Compound; Space group; Theory; E_f [eV/atom]
FrRb2Ag3Bi2; R-3m, rhombohedral; r²SCAN; -0.3